Calculated properties

Task: estimate the harmonic transition-state theory on rev-vdW-DF2 result for BF2* → BF* + F* on Mo(321) precovered with 23.4 B/nm² (1.11 nm² cell) (remark: this method missed its lab check on clean surfaces' barriers; the layer has a lower arrangement that the search missed; the barrier may be too high, as the path starts above the reactants' lowest state; the surface itself rearranges; the layer rearranges into a lower form than its reference).
Answer: decadic logarithm of the forward rate coefficient in s⁻¹ at 200 °C 0.9, decadic logarithm of the forward rate coefficient in s⁻¹ at 300 °C 2.8 and decadic logarithm of the forward rate coefficient in s⁻¹ at 400 °C 4.3

Q: What does harmonic transition-state theory on rev-vdW-DF2 give for the reaction Sc(MeCp)3* → Sc(cyclo[C(CH2)CHCHCHCH])(MeCp)2* + H* on Al/Sc-terminated Al3Sc(111) (remark: this method missed its lab check on barriers)?
A: The decadic logarithm of the forward rate coefficient in s⁻¹ at 200 °C is 2.1, the decadic logarithm of the forward rate coefficient in s⁻¹ at 300 °C is 4.1, the decadic logarithm of the forward rate coefficient in s⁻¹ at 400 °C is 5.5 and the log10 of the reaction probability per gas-surface collision at 300 °C is -1.2.

Task: estimate the harmonic transition-state theory on rev-vdW-DF2 result for the surface reaction CH3CH2I_ads → CH3CHI_ads + H_ads on single-crystal Ir(111) (remark: this method missed its lab check on barriers; a reactant or product has no intact minimum).
Answer: decadic logarithm of the forward rate coefficient in s⁻¹ at 200 °C 4.7, decadic logarithm of the forward rate coefficient in s⁻¹ at 300 °C 6.0, decadic logarithm of the forward rate coefficient in s⁻¹ at 400 °C 7.0 and log10 of the reaction probability per gas-surface collision at 300 °C -0.5

Q: What does harmonic transition-state theory on optB88-vdW//rev-vdW-DF2 give for H2(ads) + I(ads) → HI(ads) + H(ads) on Al-terminated Al3Ti(110) (remark: the same calculation in rev-vdW-DF2 missed its lab check on barriers)?
A: The lg(kf/s⁻¹) at 200 °C, site-normalised, unit coverages is -5.3, the lg(kf/s⁻¹) at 300 °C, site-normalised, unit coverages is -2.6, the lg(kf/s⁻¹) at 400 °C, site-normalised, unit coverages is -0.8 and the log10 kb (s⁻¹ per site, unit coverages) at 300 °C is 10.8.

Task: estimate the harmonic transition-state theory on optB88-vdW//rev-vdW-DF2 result for SiH3SiH2SiH2(ads) → SiH2SiH2(ads) + SiH3(ads) on δ-Ni2Si(100) with Ni termination, axes b < a < c (remark: the same calculation in rev-vdW-DF2 missed its lab check on barriers; an adsorbate has partly split; an earlier saddle may be higher).
Answer: decadic logarithm of the forward rate coefficient in s⁻¹ at 200 °C 10.3, decadic logarithm of the forward rate coefficient in s⁻¹ at 300 °C 10.7 and decadic logarithm of the forward rate coefficient in s⁻¹ at 400 °C 11.0

Task: estimate the harmonic transition-state theory on rev-vdW-DF2 result for *CH3CNC(CH2)CH2 → *CH2C(CH2)NCCH2 + *H on theta-CuAl2(001) (Al-terminated) (remark: this method missed its lab check on barriers; the surface itself rearranges).
Answer: decadic logarithm of the forward rate coefficient in s⁻¹ at 200 °C 3.9, decadic logarithm of the forward rate coefficient in s⁻¹ at 300 °C 5.5, decadic logarithm of the forward rate coefficient in s⁻¹ at 400 °C 6.6 and log10 kb (s⁻¹ per site, unit coverages) at 300 °C 6.7

Q: What does harmonic transition-state theory on r²SCAN+rVV10//rev-vdW-DF2 give for the surface reaction H2O_ads → OH_ads + H_ads on single-crystal Rh(211) (remark: the same calculation in rev-vdW-DF2 missed its lab check on barriers; the slab's lower magnetic state isn't used)?
A: The decadic logarithm of the forward rate coefficient in s⁻¹ at 200 °C is 7.1, the decadic logarithm of the forward rate coefficient in s⁻¹ at 300 °C is 8.0, the decadic logarithm of the forward rate coefficient in s⁻¹ at 400 °C is 8.5, the log10 kb (s⁻¹ per site, unit coverages) at 300 °C is 3.2 and the log10 of the reaction probability per gas-surface collision at 300 °C is -0.4.

Task: estimate the harmonic transition-state theory on optB88-vdW//rev-vdW-DF2 result for the reaction SiCl2F* → SiClF* + Cl* on Si-terminated TaSi2(10-12) (remark: the same calculation in rev-vdW-DF2 missed its lab check on barriers).
Answer: decadic logarithm of the forward rate coefficient in s⁻¹ at 200 °C 10.7, decadic logarithm of the forward rate coefficient in s⁻¹ at 300 °C 11.0, decadic logarithm of the forward rate coefficient in s⁻¹ at 400 °C 11.3 and log10 kb (s⁻¹ per site, unit coverages) at 300 °C 9.8

Q: What does harmonic transition-state theory on rev-vdW-DF2 give for the reaction Ti(N(CH3)2)* + H* → Ti* + HN(CH3)2* on Si-terminated TiSi(210) (axes b < c < a) (remark: this method missed its lab check on barriers; the saddle is only one stage's, and another may be higher; DFT didn't follow the whole path)?
A: The lg(kf/s⁻¹) at 200 °C, site-normalised, unit coverages is -3.3, the lg(kf/s⁻¹) at 300 °C, site-normalised, unit coverages is -0.5, the lg(kf/s⁻¹) at 400 °C, site-normalised, unit coverages is 1.4 and the log10 kb (s⁻¹ per site, unit coverages) at 300 °C is 5.8.

Task: estimate the harmonic transition-state theory on optB88-vdW//rev-vdW-DF2 result for decomposition of surface-bound cyclo[CH(SiH3)CHCHCHCH] to surface cyclopentadienyl and surface SiH3 on CoSi(100) terminated by both Co and Si (remark: the same calculation in rev-vdW-DF2 missed its lab check on barriers; it probably has a faster way to split).
Answer: decadic logarithm of the forward rate coefficient in s⁻¹ at 200 °C 5.2, decadic logarithm of the forward rate coefficient in s⁻¹ at 300 °C 6.5, decadic logarithm of the forward rate coefficient in s⁻¹ at 400 °C 7.5, log10 kb (s⁻¹ per site, unit coverages) at 300 °C 4.6 and log10 of the reaction probability per gas-surface collision at 300 °C 0.0

Q: What does harmonic transition-state theory on optB88-vdW//rev-vdW-DF2 give for the elementary step HCN* → CH* + N* on CH-precovered Ru(0001) (9.8 CH/nm²) (1.02 nm² cell) (remark: the same calculation in rev-vdW-DF2 missed its lab check on clean surfaces' barriers)?
A: The decadic logarithm of the forward rate coefficient in s⁻¹ at 200 °C is 3.9, the decadic logarithm of the forward rate coefficient in s⁻¹ at 300 °C is 5.5, the decadic logarithm of the forward rate coefficient in s⁻¹ at 400 °C is 6.6 and the log10 kb (s⁻¹ per site, unit coverages) at 300 °C is 0.3.

Task: estimate the harmonic transition-state theory on rev-vdW-DF2 result for the surface reaction CoCl2(ads) + SiCl3(ads) → CoCl(ads) + SiCl4(ads) on Si-terminated CoSi2(111) (remark: this method missed its lab check on barriers; further bonds break past the saddle).
Answer: lg(kf/s⁻¹) at 200 °C, site-normalised, unit coverages 0.7, lg(kf/s⁻¹) at 300 °C, site-normalised, unit coverages 2.8, lg(kf/s⁻¹) at 400 °C, site-normalised, unit coverages 4.3 and log10 kb (s⁻¹ per site, unit coverages) at 300 °C 9.7

Q: What does harmonic transition-state theory on RPBE//rev-vdW-DF2 give for the reaction CHNCH2CH2N* → NCH2CH2N* + CH* on Al/Ni-terminated NiAl(110)?
A: The decadic logarithm of the forward rate coefficient in s⁻¹ at 200 °C is 2.3, the decadic logarithm of the forward rate coefficient in s⁻¹ at 300 °C is 4.3, the decadic logarithm of the forward rate coefficient in s⁻¹ at 400 °C is 5.6 and the log10 kb (s⁻¹ per site, unit coverages) at 300 °C is 2.1.

Q: What does harmonic transition-state theory on rev-vdW-DF2 give for SiClI2* → SiI2* + Cl* on the Si-terminated tetragonal MoSi2(112) surface (remark: this method missed its lab check on barriers; the saddle is mainly another motion than the bond's breaking)?
A: The decadic logarithm of the forward rate coefficient in s⁻¹ at 200 °C is 10.1, the decadic logarithm of the forward rate coefficient in s⁻¹ at 300 °C is 10.5 and the decadic logarithm of the forward rate coefficient in s⁻¹ at 400 °C is 10.7.

Task: estimate the harmonic transition-state theory on RPBE//rev-vdW-DF2 result for the reaction Rh(CH2CHCH2)3* + H* → Rh(CH2CHCH2)2* + CH3CHCH2* on Al/Rh-terminated RhAl(110) (remark: the saddle is only one stage's, and another may be higher; DFT didn't follow the whole path).
Answer: lg(kf/s⁻¹) at 200 °C, site-normalised, unit coverages 8.7, lg(kf/s⁻¹) at 300 °C, site-normalised, unit coverages 9.6, lg(kf/s⁻¹) at 400 °C, site-normalised, unit coverages 10.2 and log10 kb (s⁻¹ per site, unit coverages) at 300 °C -3.2

Q: What does harmonic transition-state theory on rev-vdW-DF2 give for CH3N(CH3)CHC(CH3)(O)O* → CH3N(CH)CH3* + CH3C(O)O* on Cu(111) (remark: this method missed its lab check on barriers)?
A: The decadic logarithm of the forward rate coefficient in s⁻¹ at 200 °C is 7.9, the decadic logarithm of the forward rate coefficient in s⁻¹ at 300 °C is 8.8, the decadic logarithm of the forward rate coefficient in s⁻¹ at 400 °C is 9.5 and the log10 kb (s⁻¹ per site, unit coverages) at 300 °C is 1.4.